## S_Si in the film at the a-Ti$_{0.50}$Si$_{0.50}$/Si interface (wide sample 4, site 1, coordination: 2 Ti, 4 Si)
a tunnelling model on HSE06 + SOC results
log10 of the specific contact resistivity in Ω·cm²: -9.18

## P for Si in plane 1 (site 4, with 3 Ni and 3 Si as neighbours) at a contact of amorphous Ni0.50Si0.50 on Si, sample 2
r²SCAN (VASP, relaxed) results
E$_{seg}$ relative to the bulk: -0.636 eV
change in n-type Schottky barrier height: -0.199 eV
ΔV on dopant incorporation: -0.973 Å3

## nitrogen migrating across the O–Si(IV)–O unit around site 13 (120° and 151° Si–O–Si bridges) in SiO$_{2}$ glass with a single oxygen vacancy
PET-MAD (a learned potential) results
energy change ΔE of the diffusion jump: -0.707 eV
migration energy: 1.49 eV

## model 2 of the Σ5(310) boundary in copper
LDA (SIESTA, on a learned potential's structure, single-ζ) results
resistance-area product: 0.1955 fΩ m²

## oxygen on W(110)
the mean of r²SCAN and BEEF-vdW results
remark: may be unconverged
ΔWF at 1/4 ML coverage: -0.03 eV

## Te migration along O–Si⁴⁺–O at the Si(001)/SiO$_{2}$ interface (model A, site 16, Si–O–Si angles 140° and 162°)
PET-MAD (a learned potential) results
formation energy referenced to the atom in crystalline Si: 0.923 eV
migration energy: 1.74 eV

## indium dopant replacing silicon at site 4 of atomic plane 2 (coordinated by 4 Si) at the interface between silicon and amorphous Ti$_{0.33}$Si$_{0.67}$, sample 3
PET-MAD (a learned potential, unrelaxed) results
E$_{seg}$ relative to the bulk: -0.437 eV

## a Σ3(111) grain boundary in Cu, second form, with O in hole 1, in a 9-fold cell
LDA (CP2K, unrelaxed, basis: double-ζ polarised) results
resistance-area product: 0.3063 fΩ m²

## Ru (10$\bar{1}$4) GB with one vacancy at the open site and one at the compressed site
r²SCAN (our DFT code, on a learned potential's structure, mesh ang: 32) results
E$_{seg}$ per defect: -1.51 eV
grain boundary energy (GBE): 3.42 J m⁻²

## indium dopant replacing silicon at site 1 of atomic plane 2 (coordinated by 4 Si) at the interface between silicon and amorphous Pt$_{0.50}$Si$_{0.50}$, sample 3
r²SCAN (VASP, relaxed, spin orbit: False) results
E$_{seg}$ relative to the bulk: -0.312 eV
change in n-type Schottky barrier height: -0.00497 eV
ΔV on dopant incorporation: 4.11 Å3

## F-doped Rh Σ19(331) grain boundary (large-volume substitutional site)
PET-MAD (a learned potential) results
E$_{seg}$ per defect: -2.09 eV
grain boundary energy (GBE): -0.908 J m⁻²
excess volume: 0.874 Å

## O on the Pt(111)-supported Re monolayer with an interlayer of Ir (slab strained by +5%)
PET-MAD (a learned potential) results
adsorption energy of atomic oxygen at 1/4 monolayer coverage: -5.12 eV
incremental adsorption energy of O from 1/4 to 1/2 ML coverage: -4.93 eV
adsorption energy of oxygen on increasing the coverage from 1/2 to 1 ML: -4.03 eV
O–surface stretching frequency at 1/4 ML: 484 cm⁻¹

## C for Si in plane 4 (site 1, with 4 Si as neighbours) at a contact of amorphous Ti0.50Si0.50 on Si, wide sample 5
HSE06 + SOC results
E$_{seg}$ relative to the bulk: -0.328 eV
change in n-type Schottky barrier height: 0.0159 eV

## boron dopant replacing silicon at site 1 of atomic plane 4 (coordinated by 4 Si) at the interface between silicon and amorphous Co$_{0.50}$Si$_{0.50}$, sample 3
r²SCAN (our DFT code, on VASP's structure) results
E$_{seg}$ relative to the bulk: -0.213 eV
change in n-type Schottky barrier height: 0.715 eV

## (10$\bar{1}$1) GB in Ru with C occupying interstitial site 1 and S substituting for Ru at the expanded site
r²SCAN (our DFT code, relaxing) results
E$_{seg}$ per defect: -0.744 eV
grain boundary energy (GBE): -1.22 J m⁻²
excess volume: 1.77 Å
resistance-area product: 1.070 fΩ m²

## substitutional B on Ge site 2 with 3 Ti and 1 Si neighbors in layer 1 of the Si$_{0.5}$Ge$_{0.5}$/amorphous Ti$_{0.62}$(Si,Ge)0.38 interface (sample 3)
a tunnelling model on r²SCAN (VASP, relaxed) results
log10 of the specific contact resistivity in Ω·cm²: -9.05

## N diffusion step Si(2+)–Si(2+)–CH$_{2}$ at the interface of SiO$_{2}$ with (110)-oriented silicon (model A, CH$_{2}$ substituting for O, strain +4.4%, entry 71, r(Si–Si) = 2.34 Å, θ(Si–O–Si) = 157°)
PET-MAD (a learned potential) results
energy change ΔE of the diffusion jump: 1.10 eV
migration energy: 2.33 eV

## S for Ge in plane 2 (site 3, with 1 Ti, 3 Ge and 1 Si as neighbours) at a contact of amorphous Ti0.50(Si,Ge)0.50 on Si0.5Ge0.5, wide sample 5
r²SCAN results
ΔV on dopant incorporation: -4.07 Å3
residual energy after dopant removal: 0.00035 eV
absolute value of the volume change that persists after the dopant is removed: 0.048 Å3

## a Σ5(310) grain boundary in W with H in hole 1, in a 2-fold cell
PET-MAD (a learned potential) results
E$_{seg}$ per defect: -1.07 eV
excess volume: 0.356 Å

## substitutional C on Ge site 3 of plane 4, with 2 Ge and 2 Si nearest neighbors, in sample 1 of an amorphous Ti$_{0.50}$(Si,Ge)0.50 contact to Si$_{0.5}$Ge$_{0.5}$
HSE06 + SOC results
E$_{seg}$ relative to the bulk: 0.0755 eV
change in n-type Schottky barrier height: 0.061 eV

## SiH$_{2}$ insertion into H$_{3}$C-SnH$_{3}$
ωB97M-V (PySCF, def2-TZVPD) results
insertion barrier ΔE‡: 17.12 kJ/mol
Δ$_{r}$E: -256.48 kJ/mol

## O$_{2}$ on an adsorbate-free zinc monolayer supported on chromium (110) at a strain of -4.5%
PET-MAD (a learned potential) results
O$_{2}$ dissociation activation energy E$_{a}$: 0.00 eV
dissociative adsorption energy of O$_{2}$: -5.71 eV

## substitutional Ga on Ge site 5 of plane 5, with 3 Ge and 1 Si nearest neighbors, in wide sample 3 of an amorphous Ti$_{0.50}$(Si,Ge)0.50 contact to Si$_{0.5}$Ge$_{0.5}$
r²SCAN (VASP, relaxed, force limit: 0.01) results
E$_{seg}$ relative to the bulk: -0.237 eV
change in n-type Schottky barrier height: 0.337 eV
ΔV on dopant incorporation: -1.10 Å3

## P_i in the a-Ti$_{0.50}$Si$_{0.50}$ layer of a contact to Si (site 2, coordination 1 Ti + 4 Si, sample 1)
a tunnelling model on HSE06 + SOC results
log10 of the specific contact resistivity in Ω·cm²: -9.15

## As substituting for Si in atomic plane 1 of the interface between amorphous Ti$_{0.50}$(Si,Ge)0.50 and Si$_{0.5}$Ge$_{0.5}$ (site 1, coordinated by 2 Ge and 2 Si, sample 12)
r²SCAN (our DFT code, unrelaxed) results
E$_{seg}$ relative to the bulk: -0.945 eV
change in n-type Schottky barrier height: -0.469 eV

## oxygen on Pt(111) at -2% strain
r²SCAN (VASP, four layers) results
adsorption energy of atomic oxygen at 1/4 monolayer coverage: -0.961 eV
incremental adsorption energy of O from 1/4 to 1/2 ML coverage: -0.495 eV
ΔWF at 1/4 ML coverage: 0.06 eV
O–surface stretching frequency at 1/4 ML: 504 cm⁻¹

## a Σ9(114) grain boundary in Co
r²SCAN (our DFT code, on a learned potential's structure) results
resistance-area product: 0.4979 fΩ m²

## oxygen on Rh(111) at -2% strain
the mean of r²SCAN and BEEF-vdW results
adsorption energy of atomic oxygen at 1/4 monolayer coverage: -1.89 eV
incremental adsorption energy of O from 1/4 to 1/2 ML coverage: -1.45 eV
adsorption energy of oxygen on increasing the coverage from 1/2 to 1 ML: -0.277 eV
ΔWF at 1/4 ML coverage: 0.71 eV
O–surface stretching frequency at 1/4 ML: 498 cm⁻¹
swap energy of the two topmost layers of the oxygen-covered surface: 0.00 eV/atom

## a-Pt$_{0.50}$Si$_{0.50}$/Si contact sample 3 with B at interstitial site 1 of the amorphous film (2-fold coordinated by platinum)
a tunnelling model on HSE06 + SOC results
log10 of the specific contact resistivity in Ω·cm²: -9.13

## H$_{3}$Si-OH molecule
B3LYP-D4 (PySCF) results
BDE(Si–O): 5.047 eV
reaction energy with a CF radical: -1.975 eV

## B substituting for Si in atomic layer 2 of the interface between amorphous Ti$_{0.50}$Si$_{0.50}$ and Si (site 2, coordinated by 1 Ti and 3 Si, sample 16)
a tunnelling model on HSE06 + SOC results
log10 of the specific contact resistivity in Ω·cm²: -8.92

## Σ9(114) boundary in molybdenum with carbon segregated to interstitial site 1
r²SCAN results
E$_{seg}$ per defect: -2.64 eV
grain boundary energy (GBE): 0.107 J m⁻²
excess volume: 0.436 Å